{"formula": "Ruddlesden-Popper Ba2SnO4", "sg": "I4/mmm", "case": "+0.5% uniaxial strain along [001]", "xc": "HSE", "mean transverse strain ε_trans [%]": -0.149}
{"formula": "AlB2-type ZrB2", "sg": "P6/mmm", "case": "-0.8% uniaxial strain along [1-100]", "xc": "r²SCAN", "mean transverse strain ε_trans [%]": 0.119}
{"formula": "Mg2Pb2SnS5", "sg": "R3m", "case": "-1.2% uniaxial strain along [0001]", "xc": "r²SCAN", "mean transverse strain ε_trans [%]": 0.394}
{"formula": "magnesium boronitride", "sg": "#123", "case": "+1.2% uniaxial strain along [110]", "xc": "r²SCAN", "mean transverse strain ε_trans [%]": -0.338}
{"formula": "MgZn4Se2Te3", "sg": "#160", "case": "-1% uniaxial strain along [1-100]", "xc": "HSE", "mean transverse strain ε_trans [%]": 0.284}
{"formula": "wurtzite BP", "sg": "P63mc", "case": "-3.6% uniaxial strain along [0001]", "xc": "r²SCAN", "mean transverse strain ε_trans [%]": 0.176}
{"formula": "hafnium(IV) oxide", "sg": "#137", "case": "+1.5% uniaxial strain along [001]", "xc": "HSE", "mean transverse strain ε_trans [%]": -0.135}
{"formula": "Ru2Rh4In5Ga", "sg": "I4mm", "case": "+3% uniaxial strain along [110]", "xc": "r²SCAN", "mean transverse strain ε_trans [%]": -1.056}
{"formula": "wurtzite cadmium(II) selenide", "sg": "#186", "case": "-1.5% uniaxial strain along [11-20]", "xc": "r²SCAN", "mean transverse strain ε_trans [%]": 0.530}
{"formula": "wurtzite InN", "sg": "P63mc", "case": "-0.8% uniaxial strain along [11-20]", "xc": "r²SCAN", "mean transverse strain ε_trans [%]": 0.253}
{"formula": "hafnium(IV) sulfide", "sg": "#166", "case": "+0.5% uniaxial strain along [0001]", "xc": "HSE06+D3", "mean transverse strain ε_trans [%]": -0.017}
{"formula": "Sr3SSe2", "sg": "#164", "case": "-0.5% uniaxial strain along [1-100]", "xc": "HSE", "mean transverse strain ε_trans [%]": 0.128}